delta-Ni$_{2}$Al$_{3}$ in P-3m1, trigonal by PET-OMAD-S (machine-learned potential) => cell volume per atom 13 Å³/atom
W$_{4}$GeSi$_{7}$ in Amm2, orthorhombic by DFT (PBEsol) => cell volume per atom 14 Å³/atom
TiPtS$_{4}$ in P2/m, monoclinic by PBE+D3(BJ) => cell volume per atom 18 Å³/atom
Ge3Si5 in Pm, -0.8% uniaxial strain along [100] by Tersoff (force field) => cell volume per atom 21 Å³/atom
Li$_{2}$BiNbS$_{6}$ in R-3, rhombohedral by PET-OMat-S (machine-learned potential) => cell volume per atom 22 Å³/atom
PtMoS$_{4}$ in P-6m2, hexagonal by GFN1-xTB (tight binding) (remark: doubtful: it relaxed to a cell whose proportions differ from the given one's by over 8%) => cell volume per atom 17 Å³/atom
CSi$_{7}$ in R3, rhombohedral by MEAM (force field) => cell volume per atom 16 Å³/atom
TaNbN2 in Pm, +1% uniaxial strain along [100] by DFT (PBEsol) => cell volume per atom 11 Å³/atom